DFT results

With r2SCAN+rVV10, we obtain for cubic Tb2CdTe4 (space group Fd-3m) a theoretical density of 6.33 g/cm3 and an E_compound − E_competing phases of 24 meV/atom. With r²SCAN, we obtain for Co2AlGe (space group Fm-3m) a theoretical density of 7.85 g/cm3, an E_compound − E_competing phases of 56 meV/atom, a cohesive energy (E_coh) of 4.50 eV atom⁻¹ and a DOS(E_F) of 0.27 per eV per atom. Calculations on orthorhombic Pt3AgSn4 (space group Cmce) with r²SCAN yield a theoretical density of 11.65 g/cm3, an E_compound − E_competing phases of 55 meV/atom, a cohesive energy (E_coh) of 4.54 eV atom⁻¹ and a DOS(E_F) of 0.35 per eV per atom. With r²SCAN, we obtain for rhombohedral Sc2MgMn2Ni2Cu2Sb5 (space group R3m) a theoretical density of 6.49 g/cm3, an E_compound − E_competing phases of 34 meV/atom, a cohesive energy (E_coh) of 3.81 eV atom⁻¹ and a DOS(E_F) of 0.17 per eV per atom.